Task: estimate the r2SCAN+rVV10 result for the reaction SiH3Cl(g) → SiH2Cl* + H* (dissociative adsorption) at the two atoms of one dimer (bare Si and bare Si) on otherwise hydrogen-terminated Si(001) 2x1 surface (A = 2.36 nm² per surface cell).
Answer: Si-Si bond length of the newly formed bond in the product 2.33 Å and H-Si bond length of the newly formed bond in the product 1.49 Å